Calculations on a (001) slab of Re2MoB in Cmcm, no. 63 with GGA-PBEsol yield a surface formation energy of 3.85 J/m2. Calculations on a (001) slab of NbSc2KS4 in P2/c, no. 13 with r²SCAN (remark: perhaps lowered by a distortion) yield a surface formation energy of 0.60 J/m2. With r²SCAN, we obtain for the (12-32) surface of Cu3HfTa3O12 in R-3 (remark: perhaps lowered by a distortion) a surface formation energy of 0.13 J/m2. Calculations on a (110) slab of OsRe17GeAs41 in Cm, no. 8 with r2SCAN+rVV10 yield a surface formation energy of 1.15 J/m2. Calculations on a (01-12) slab of Th2Ba2SbAs3 in R-3m, no. 166 with r2SCAN+rVV10 yield a surface formation energy of 0.65 J/m2. With r²SCAN, we obtain for a (010) slab of Y4Ca5Ge10 in Cmmm, no. 65 a surface formation energy of 0.53 J/m2. Calculations on a (110) slab of SnFeHf in F-43m, no. 216 with r²SCAN yield a surface formation energy of 1.64 J/m2. With r²SCAN, we obtain for the (100) surface of Li10Mg3Zn7N10 in P-4m2 a surface formation energy of 1.25 J/m2.